DFT results

Ta2W2C3Si (010) [C2/m], 6.1 Å thick film / HSE06 (remark: doubtful: it includes the strain energy of another functional's geometry) / E_surf: 2.45 J/m^2
ScMnGe [P-62m], (10-10) surface, 22.6 Å film / SevenNet-l3i5 (machine-learned potential) / E_surf: 1.51 J/m^2
Hf3Zr2Ti2N7 (001) [C2/m], 13.9 Å thick film / PBEsol / E_surf: 2.43 J/m^2
MgCd2S3 (100) [Cmc21], 12.2 Å thick film / HSEsol+SOC (remark: doubtful: it includes the strain energy of another functional's geometry) / E_surf: 0.44 J/m^2
Cd3Hg2Te5 [Imm2], (100) surface, 9.2 Å film / Stillinger-Weber (force field) / E_surf: 0.52 J/m^2
Mg2C (111) [Fm-3m], 12.5 Å thick film / BEEF-vdW / E_surf: 0.94 J/m^2
VHf2NbC4 (010) [C2/m], 4.7 Å thick film / HSEsol (remark: doubtful: it includes the strain energy of another functional's geometry) / E_surf: 3.79 J/m^2
AuCu5 (100) [Cmmm], 9.2 Å thick film / WC (remark: doubtful: it includes the strain energy of another functional's geometry) / E_surf: 1.68 J/m^2
Fe2Ge [P-62m], (10-10) surface, 5.7 Å film / PET-OMat-S (machine-learned potential) / E_surf: 1.67 J/m^2
YPd7Si2 (100) [I4/mmm], 6.0 Å thick film / HSE12 (remark: doubtful: it includes the strain energy of another functional's geometry) / E_surf: 1.47 J/m^2
ordered Sr0.5Ca0.5O2 (010) [C2/m], 9.5 Å thick film / r2SCAN+D4 / E_surf: 0.77 J/m^2
TaSn2 (101) [I4/mcm], 6.5 Å thick film / PBEsol (remark: doubtful: the cells may differ in a second way, such as a distortion that only some of them made, so their differences needn't come from the stated change) / E_surf: 1.28 J/m^2
Na2Cu2ZrS4 (010) [C2/m], 3.7 Å thick film / HSE06 / E_surf: 0.31 J/m^2
K3In2Br5 (110) [I4/mmm], 6.5 Å thick film / HSEsol (remark: doubtful: it includes the strain energy of another functional's geometry) / E_surf: 0.09 J/m^2
Hf2TiRh3 (101) [P4/mmm], 8.8 Å thick film / PET-MAD-S 1.6 (machine-learned potential) / E_surf: 2.25 J/m^2
ordered InP0.75As0.25 (11-20) [R3m], 4.2 Å thick film / PBEsol / E_surf: 0.53 J/m^2
WSi2C3 (100) [Imm2], 9.1 Å thick film / optB88-vdW (remark: doubtful: it includes the strain energy of another functional's geometry) / E_surf: 2.07 J/m^2
YbCeSe3 (110) [Cmcm], 3.8 Å thick film / r2SCAN (remark: doubtful: it includes the strain energy of another functional's geometry) / E_surf: 0.62 J/m^2
Hf4TiC5 [I4/m], (100) surface, 10.8 Å film / r2SCAN / E_surf: 2.59 J/m^2
Hg2ZnS3 (010) [Cmc21], 3.5 Å thick film / rMS-RPBEl (remark: doubtful: it includes the strain energy of another functional's geometry) / E_surf: 0.06 J/m^2
YRh2Zn2 [P4/mbm], (101) surface, 11.2 Å film / PBEsol (remark: doubtful: the cell, or its vacuum, may be too small for this result) / E_surf: 1.35 J/m^2
ScPdSi (11-20) [P-6m2], 10.6 Å thick film / r2SCAN (remark: doubtful: the cells may differ in a second way, such as a distortion that only some of them made, so their differences needn't come from the stated change) / E_surf: 1.67 J/m^2
CdHg2Se2Te (100) [Cmc21], 13.2 Å thick film / vdW-DF2 (remark: doubtful: it includes the strain energy of another functional's geometry) / E_surf: 0.20 J/m^2
Sc2W2C3 (110) [C2/m], 9.1 Å thick film / r2SCAN+SOC (remark: doubtful: it includes the strain energy of another functional's geometry) / E_surf: 2.57 J/m^2
AgAl [P4/mmm], (110) surface, 10.1 Å film / HSE06 (remark: doubtful: it includes the strain energy of another functional's geometry) / E_surf: 0.88 J/m^2
Sc4PtNi2Au (10-10) [R-3m], 6.6 Å thick film / HSE06 (remark: doubtful: it includes the strain energy of another functional's geometry) / E_surf: 1.45 J/m^2
Ta2WMn [Fm-3m], (110) surface, 6.6 Å film / PET-OMat-S (machine-learned potential) / E_surf: 2.73 J/m^2
BaAu3Si [I4mm], (100) surface, 7.0 Å film / HSEsol+SOC (remark: doubtful: it includes the strain energy of another functional's geometry) / E_surf: 0.83 J/m^2
La2Pd4P3 (100) [I-4m2], 6.2 Å thick film / HSE06 (remark: doubtful: it includes the strain energy of another functional's geometry) / E_surf: 1.36 J/m^2
Ru5Co2 (11-20) [R-3m], 4.0 Å thick film / PET-OMat-S (machine-learned potential) / E_surf: 2.61 J/m^2
Ta4Rh5 [I4/mmm], (100) surface, 16.8 Å film / HISS (remark: doubtful: it includes the strain energy of another functional's geometry) / E_surf: 2.88 J/m^2
KMnF4 (010) [P21/c], 3.8 Å thick film / PBEsol+U (remark: doubtful: it includes the strain energy of another functional's geometry) / E_surf: 0.38 J/m^2